Calculated properties

Task: estimate the transition-state theory on r2SCAN+rVV10 result for the reaction O-H* + TiBr4 → O-TiBr3* + HBr at a full inhibitor layer of (dimethylamino)trimethylsilane (bound by SiMe3(NMe2) + H* → SiC3H9* + C2H7N; 2.8 per nm²) on OH-terminated amorphous SiO2 (4.1 OH nm⁻²) (in-plane cell area 1.45 nm², pressure of the gas 10 Pa) (remark: not checked against measurements; one patch of a glass that a learned potential made; the slab has a lower form; with estimated vibrations).
Answer: log10(A / s⁻¹) for the reaction from the adsorbed state at 400 °C 12.1 and base-10 logarithm of the unimolecular rate constant from the adsorbed state in s⁻¹ at 400 °C -2.9

Task: estimate the transition-state theory on optB88-vdW//r2SCAN+rVV10 result for the reaction [C4H9S]* + Y(MeCp)3 → MeCp* + [C4H9S]Y(MeCp)2 (Y(MeCp)3 = tris(methylcyclopentadienyl)yttrium) at a full inhibitor layer of butanethiol (bound by BuSH + OH* → C4H9S* + H2O; 3.3 per nm²) on amorphous HfO2 with 6.7 OH per nm² (1.19 nm² cell, gas at 10 Pa) (remark: not checked against measurements; crowded by its periodic images; from a constrained structure, not a true saddle; in the adsorbed product the ligand only bridges to the surface; one patch of a glass that a learned potential made; with estimated vibrations).
Answer: base-10 logarithm of the per-site net rate in s⁻¹ at 150 °C, assuming no competing reactions -8.8, base-10 logarithm of the per-site net rate in s⁻¹ at 250 °C, assuming no competing reactions -6.1 and base-10 logarithm of the per-site net rate in s⁻¹ at 350 °C, assuming no competing reactions -4.7

Task: estimate the r2SCAN+rVV10 result for tricarbonyl(trimethylenemethane)ruthenium adsorbed on a full inhibitor layer of benzoic acid (bound by PhCOOH → C7H5O2* + ½ H2; 1.9 per nm²), less one molecule per cell, on bare Ru(0001) (1.57 nm² cell).
Answer: nearest molecule-to-surface Ru-Ru distance 2.69 Å, closest C···Ru contact, C of the molecule to Ru of the surface 1.92 Å, Δz of the precursor's Ru from the undisturbed layer's top heavy atom, positive above it 0.1 Å and net charge of the adsorbed molecule by Bader charge analysis -1.19 e

Task: estimate the optB88-vdW//r2SCAN+rVV10 result for bis(acetylacetonato)dioxomolybdenum adsorbed on bare TiN(100) surface (surface cell area 1.78 nm²) (remark: not checked against measurements; crowded by its periodic images; the adsorbed molecule has a nearly broken bond).
Answer: molecular adsorption energy, E(surface + molecule) − E(surface) − E(molecule) -5.05 eV

Q: What does optB88-vdW//r2SCAN+rVV10 give for the reaction Si(NCO)4 → Si(NCO)3* + NCO* on bare Cu(111) (0.88 nm² cell) (remark: not checked against measurements)?
A: The ΔE_rxn (separated reactants → adsorbed products) is -0.56 eV.

Q: What does transition-state theory on optB88-vdW//r2SCAN+rVV10 give for the reaction Ru(tmm)(CO)3 → C7H5O3Ru* + H* (by C-H scission; Ru(tmm)(CO)3 = tricarbonyl(trimethylenemethane)ruthenium) at a full inhibitor layer of butanethiol (bound by BuSH → C4H9S* + ½ H2; 6.1 per nm²) on W(110) (clean surface) (in-plane cell area 1.48 nm², pressure of the gas 10 Pa) (remark: not checked against measurements; a structure isn't fully relaxed; from a constrained structure, not a true saddle; the final products' energy is unknown; with estimated vibrations)?
A: The base-10 logarithm of the per-site net rate in s⁻¹ at 150 °C, assuming no competing reactions is -54.8, the base-10 logarithm of the per-site net rate in s⁻¹ at 250 °C, assuming no competing reactions is -45.0 and the base-10 logarithm of the per-site net rate in s⁻¹ at 350 °C, assuming no competing reactions is -38.3.